DFT results

According to r²SCAN, Ba1 O6 Pd1 Sc2 in P312 has a D_calc of 4.53 g cm⁻³ and a cohesive energy of the solid of 5.75 eV per atom.
According to r2SCAN+U, Ca5MgFe4(CO2)2(CO3)12 in P1 has a site magnetic moment (max.) of 3.95 Bohr magnetons, a magnetic polarization J of 0.00 T and an energy change from FM to the most stable non-FM ordering of -13 meV per magnetic atom.
According to r2SCAN+rVV10, AgNi2N4F5 in I4/mmm has a D_calc of 3.52 g cm⁻³, a decomposition energy (negative if stable) of 78 meV per atom and a cohesive energy of the solid of 4.33 eV per atom.
According to r²SCAN, O4 W1 Zr1 in P2/c has a D_calc of 7.80 g cm⁻³, a decomposition energy (negative if stable) of 213 meV per atom and a cohesive energy of the solid of 6.88 eV per atom.
According to r²SCAN, Sn1 Zn2 Zr2 in P4/mbm has a magnetization M of 0.0 μB/atom.
At the r²SCAN level, Pd6 Sn1 V1 in P4/mmm shows a formation enthalpy of -0.4 eV per atom.
According to r2SCAN+rVV10, LaScC2 in C2/m (no spin) has a formation enthalpy of -0.4 eV per atom.
According to r²SCAN, GeSeS2 in P-1 has a volume per atom of 29 Å^3/atom.